Task: estimate the r2SCAN+U result for double perovskite Nd2CoMnO6.
Answer: volume 11.6 Å³/atom

Q: What does r2SCAN meta-GGA give for cubic zinc nitride?
A: The net magnetic moment is 0.00 μB/atom.

Task: estimate the r2SCAN meta-GGA result for hexagonal Zr2Fe3Al (0001) (P6_3/mmc, No. 194).
Answer: adsorption energy of H by r2SCAN -0.991 eV

Q: What does r2SCAN meta-GGA give for neutral V_{Mn} in L10 MnIr (Mn-rich)?
A: The formation energy is 3.39 eV.

Q: What does the study of doping limits (r2SCAN+rVV10, against HSE06's band edges) give for ZnGaAsS (R3m)?
A: The n-type doping limit below the conduction-band bottom is 0.51 eV and the p-type doping limit above the valence-band top is -0.40 eV.

Q: What does r2SCAN meta-GGA give for tetragonal Hf4MoIr3 (I4/mmm, No. 139)?
A: The shear modulus is 90 GPa and the Young's modulus is 237 GPa.

Q: What does r2SCAN meta-GGA give for hexagonal Ru3Pt (P-6m2, No. 187)?
A: The volume is 14.0 Å³/atom.

Task: estimate the r2SCAN meta-GGA result for monoclinic TiTa2C2 (11-1) (C2/c, No. 15).
Answer: work function 3.56 eV

Q: What does the study of a defect (r2SCAN+rVV10, against HSE06's band edges) give for C_{As} in monoclinic Sr3Ga2As4 (C2/c, No. 15)?
A: The defect's formation energy in mid-gap, under the growth that favours it is 2.30 eV.

Q: What does r2SCAN+rVV10 give for orthorhombic V2O5 (vanadium pentoxide) (Pnma, No. 62)?
A: The net magnetic moment is 0.00 μB/atom.

Q: What does r2SCAN+D4 give for cubic Y4As3 (I-43d, No. 220)?
A: The bulk modulus is 72 GPa.

Q: What does r2SCAN+rVV10 give for orthorhombic La2InSi2 (Pbam, No. 55)?
A: The net magnetic moment is 0.00 μB/atom.

Q: What does r2SCAN meta-GGA give for orthorhombic BaAg2GeTe4 (I222, No. 23)?
A: The bulk modulus is 26 GPa.

Q: What does r2SCAN, against HSE06's band edges give for Cu_{Cd} in tetragonal MgCdSi2P4 (I-4, No. 82)?
A: The defect's donor level, below the conduction-band bottom is 1.95 eV, the defect's acceptor level, above the valence-band top is 0.80 eV, the defect's deepest level, from the nearer band edge is 0.80 eV, the peak of the defect's emission is 1.19 eV and the defect's classical barrier to capture is 2.85 eV.

Q: What does r2SCAN meta-GGA give for tetragonal ZrTa3C4 (I4/mmm, No. 139)?
A: The resistivity times mean free path is 8.9 10⁻¹⁶ Ω m², the resistivity times mean free path, along the best axis is 8.2 10⁻¹⁶ Ω m², the resistivity times mean free path, along the worst axis is 10.7 10⁻¹⁶ Ω m² and the spin polarisation of the current, negative for the minority spin is 0.00 %.

Q: What does r2SCAN meta-GGA give for rhombohedral Pd15P2 (20-25) (R-3, No. 148)?
A: The surface energy is 1.44 J/m2.

Q: What does the study of a defect (r2SCAN+rVV10, against HSE06's band edges) give for P_{Te} in orthorhombic Hg2BeTe3 (Cmc2_1, No. 36)?
A: The defect's formation energy in mid-gap, under the growth that favours it is 0.49 eV and the defect's formation energy in mid-gap on its cheapest site, under the growth that favours it is 0.49 eV.

Q: What does r2SCAN meta-GGA give for orthorhombic BaNd2S4 (100) (Pnma, No. 62)?
A: The surface energy is 0.59 J/m2.

Q: What does r2SCAN meta-GGA give for tetragonal Ba3Zr2O7 (I4/mmm, No. 139) (remark: no self-trapped carrier was found)?
A: The electron self-trapping energy is 0.00 eV and the self-trapping energy of an electron on a metal or metalloid is 0.00 eV.

Q: What does the study of doping limits (r2SCAN, against HSE06's band edges) give for ZnSc2Se4 spinel?
A: The n-type doping limit below the conduction-band bottom is -0.76 eV and the p-type doping limit above the valence-band top is -0.20 eV.

Measurements on Lu2O3 (Ia-3) find a band gap of 5.5 eV.
Q: What does DD-RSH-CAM with spin-orbit coupling give for cubic Lu2O3 (lutetium oxide) (Ia-3, No. 206)?
A: The calculated band gap is 6.79 eV.

Q: What does HSE06 hybrid DFT give for trigonal Li17IrTa18O36 (P-3m1, No. 164)?
A: The calculated band gap is 2.64 eV.

Task: estimate the r2SCAN+rVV10 result for monoclinic LiAcS2 (P2_1/c, No. 14).
Answer: shear modulus 30 GPa and Young's modulus 77 GPa

Task: estimate the r2SCAN+rVV10 result for F_{i} in tetragonal Ga2BiP (I-42d, No. 122) (remark: may include the filling of a band).
Answer: binding energy of one added F atom 2.42 eV